| crystal | space group | system | method | remark | result | observed |
|---|---|---|---|---|---|---|
| CdAl2Se4 | Fd-3m | on the lattice of CdCr2Se4 | DFT (PBE) | - | elastic modulus C44 43.15 GPa; Hill-averaged Poisson ratio 0.337; longitudinal wave velocity of the polycrystalline aggregate 4.618 km/s; aggregate shear-wave velocity VS 2.291 km/s; elastic-constant Debye temperature TD 269.6 K | - |
| Al | - | - | DFT (r2SCAN) | - | elastic modulus C44 49.25 GPa; Hill-averaged Poisson ratio 0.292; longitudinal wave velocity of the polycrystalline aggregate 7.366 km/s; aggregate shear-wave velocity VS 3.990 km/s; elastic-constant Debye temperature TD 526.7 K | C44 28.5 GPa (single crystal, 293 K, ultrasonic), Poisson's ratio 0.33 (>99.5% pure), longitudinal speed of sound 6.35 km/s (commercial purity 1100-O), transverse speed of sound 3.04 km/s (298 K), Debye temperature 394 K (fcc, mean value) |
| trigonal In₆PAs₅ | P3m1, No. 156 | - | PET-OMat-S (machine-learned potential) | - | elastic modulus C44 23.40 GPa; Hill-averaged Poisson ratio 0.272; hardness (Vickers, empirical estimate) 4.023 GPa; longitudinal wave velocity of the polycrystalline aggregate 4.044 km/s; aggregate shear-wave velocity VS 2.263 km/s; elastic-constant Debye temperature TD 243.8 K | - |
| ZrO2 | P42/nmc | - | SevenNet-0 (machine-learned potential) | - | elastic modulus C44 5.52 GPa; Hill-averaged Poisson ratio 0.381; longitudinal wave velocity of the polycrystalline aggregate 5.930 km/s; aggregate shear-wave velocity VS 2.603 km/s; elastic-constant Debye temperature TD 384.9 K | Poisson's ratio 0.31 (298 K, partially stabilised with 3 mol% Y2O3); ZrO2 (phase not stated): longitudinal speed of sound 7020 m/s (ceramic, sample density 5.70 g/cm3), transverse speed of sound 3660 m/s (ceramic, sample density 5.70 g/cm3) |
| tetragonal NbAl | P4/mmm, No. 123 | - | DFT (PBE) | - | elastic modulus C44 104.0 GPa | - |
| trigonal AlCu₂InO₄ | P3̄m1, No. 164 | - | MACE-MPA-0 (machine-learned potential) | - | elastic modulus C44 23.80 GPa; Hill-averaged Poisson ratio 0.352; longitudinal wave velocity of the polycrystalline aggregate 5.763 km/s; aggregate shear-wave velocity VS 2.755 km/s; elastic-constant Debye temperature TD 399.9 K | - |
| hexagonal CaTiGa₄ | P6/mmm, No. 191 | - | PET-OMat-S (machine-learned potential) | - | elastic modulus C44 50.16 GPa; Hill-averaged Poisson ratio 0.280; longitudinal wave velocity of the polycrystalline aggregate 4.350 km/s; aggregate shear-wave velocity VS 2.405 km/s; elastic-constant Debye temperature TD 299.6 K | - |
| B2 LiMg | Pm3̄m, No. 221 | - | DFT (PBE) | - | elastic modulus C44 28.81 GPa; Hill-averaged Poisson ratio 0.237; longitudinal wave velocity of the polycrystalline aggregate 6.124 km/s; aggregate shear-wave velocity VS 3.597 km/s; elastic-constant Debye temperature TD 436.6 K | - |
| tetragonal Co₃Pt₂Cu₃ | P4mm, No. 99 | - | EAM (force field) | - | elastic modulus C44 83.67 GPa; Hill-averaged Poisson ratio 0.364; longitudinal wave velocity of the polycrystalline aggregate 4.281 km/s; aggregate shear-wave velocity VS 1.980 km/s; elastic-constant Debye temperature TD 291.2 K | - |
| Al2NP | R3m | - | MACE-MPA-0+D3(BJ) (machine-learned potential) | - | elastic modulus C44 52.38 GPa | - |
| rhombohedral IrCo₂Ni | R3̄m, No. 166 | - | PET-OMat-S (machine-learned potential) | not the ground state | elastic modulus C44 95.07 GPa; Hill-averaged Poisson ratio 0.261; longitudinal wave velocity of the polycrystalline aggregate 5.314 km/s; aggregate shear-wave velocity VS 3.022 km/s; elastic-constant Debye temperature TD 435.6 K | - |
| rhombohedral BaHfSe₂ | R3m, No. 160 | - | MACE-MPA-0 (machine-learned potential) | - | elastic modulus C44 6.81 GPa; Hill-averaged Poisson ratio 0.462 | - |
| tetragonal Hf₂Zr₂TiN₅ | I4mm, No. 107 | - | PET-OMAD-S (machine-learned potential) | - | elastic modulus C44 105.7 GPa; Hill-averaged Poisson ratio 0.256; longitudinal wave velocity of the polycrystalline aggregate 6.704 km/s; aggregate shear-wave velocity VS 3.840 km/s; elastic-constant Debye temperature TD 567.9 K | - |
| Ni5Li4Ga | P4/m | - | PET-OMat-S (machine-learned potential) | - | elastic modulus C44 70.76 GPa | - |
| rhombohedral Mn₂NiAuBi₂ | R3m, No. 160 | - | PET-OMat-S (machine-learned potential) | - | elastic modulus C44 24.46 GPa | - |
| rhombohedral TaNbCSi | R3m, No. 160 | - | PET-OMat-S (machine-learned potential) | - | elastic modulus C44 23.68 GPa; Hill-averaged Poisson ratio 0.402; longitudinal wave velocity of the polycrystalline aggregate 5.100 km/s; aggregate shear-wave velocity VS 2.062 km/s; elastic-constant Debye temperature TD 286.6 K | - |
| hexagonal Ni₄CuAl₅ | P6̄m2, No. 187 | - | MACE-MPA-0 (machine-learned potential) | - | elastic modulus C44 78.54 GPa | - |
| rhombohedral Mg₂SnGeO₆ | R3, No. 146 | - | MACE-MPA-0 (machine-learned potential) | - | elastic modulus C44 69.01 GPa; Hill-averaged Poisson ratio 0.272; longitudinal wave velocity of the polycrystalline aggregate 7.093 km/s; aggregate shear-wave velocity VS 3.968 km/s; elastic-constant Debye temperature TD 593.0 K | - |
| trigonal TiHfS₄ | P3m1, No. 156 | - | PET-OMAD-S+D3(BJ) (machine-learned potential) | - | elastic modulus C44 12.76 GPa; Hill-averaged Poisson ratio 0.253 | - |
| cubic LiRhAl₂ | Fm3̄m, No. 225 | - | DFT (r2SCAN) | - | elastic modulus C44 106.8 GPa; Hill-averaged Poisson ratio 0.283; longitudinal wave velocity of the polycrystalline aggregate 6.565 km/s; aggregate shear-wave velocity VS 3.610 km/s; elastic-constant Debye temperature TD 503.7 K | - |
| tetragonal VTaC₂ | P4/mmm, No. 123 | - | SevenNet-l3i5 (machine-learned potential) | - | elastic modulus C44 105.3 GPa; Hill-averaged Poisson ratio 0.294; longitudinal wave velocity of the polycrystalline aggregate 7.140 km/s; aggregate shear-wave velocity VS 3.857 km/s; elastic-constant Debye temperature TD 587.4 K | - |
| rhombohedral YIn₄N₅ | R3̄m, No. 166 | - | PET-MAD-S 1.6 (machine-learned potential) | - | elastic modulus C44 86.55 GPa; Hill-averaged Poisson ratio 0.265; longitudinal wave velocity of the polycrystalline aggregate 6.261 km/s; aggregate shear-wave velocity VS 3.539 km/s; elastic-constant Debye temperature TD 499.2 K | - |
| hexagonal SbIn₂P₃ | P6̄m2, No. 187 | - | PET-OMAD-S (machine-learned potential) | - | elastic modulus C44 27.60 GPa; Hill-averaged Poisson ratio 0.346; longitudinal wave velocity of the polycrystalline aggregate 4.315 km/s; aggregate shear-wave velocity VS 2.092 km/s; elastic-constant Debye temperature TD 253.2 K | - |
| NiSi2 | Fm-3m | - | DFT (PBE) | - | elastic modulus C44 69.55 GPa; Hill-averaged Poisson ratio 0.352; longitudinal wave velocity of the polycrystalline aggregate 6.615 km/s; aggregate shear-wave velocity VS 3.163 km/s; elastic-constant Debye temperature TD 445.4 K | - |